Formula, Space group, Method, Remark, Result
Sr26PbO27, No. 225, r2SCAN0, -, theoretical band gap 4.80 eV
(010) Ca2ZnBi2 surface, No. 36, r2SCAN meta-GGA, "on (010), next to Bi and Ca", barrier to splitting adsorbed H2 in r2SCAN 0.72 eV; barrier to splitting gaseous H2 in r2SCAN 0.602 eV; energy of H2's fragments side by side in r2SCAN 0.17 eV; transition-state energy for splitting H2 in r2SCAN 0.60 eV
V3CSe, No. 63, r2SCAN meta-GGA, the magnetic order is undecided, net magnetic moment 0.18 μB/atom
(150) La2GaN surface, No. 63, r2SCAN meta-GGA, -, work function 2.74 eV
(001) W3Si4 surface, No. 139, DFT-LDA, -, surface energy 2.78 J/m2
(112) Ag5Cd3 surface, No. 12, r2SCAN+rVV10, -, work function 4.52 eV
InAlO3, C2/m, r2SCAN meta-GGA, -, mean surface energy of the equilibrium shape 0.966 J/m²; share of the equilibrium shape on its main form of face 48 %; flatness of the equilibrium shape 2.13; elongation of the equilibrium shape 1.16; sphericity of the equilibrium shape 0.79; formation energy of a 5 nm particle -2.436 eV per atom
La12Ag3InGe4S28, P3, r2SCANh, -, volume 23.5 Å³/atom
(201) SrCu4Ag surface, No. 65, r2SCAN meta-GGA, -, surface energy 1.06 J/m2
ErPd2Ge, No. 62, r2SCAN meta-GGA, 4f moments left out, net magnetic moment 0.00 μB/atom
Mg3IrO6, No. 146, r2SCAN meta-GGA, the magnetic order is undecided, largest atomic moment 1.14 μB; magnetisation 0.00 T
Ga2GeTe, No. 122, the RPA on the rivals' mixture (on r2SCAN's orbitals), -, energy above the rivals' mixture by the RPA -27 meV per atom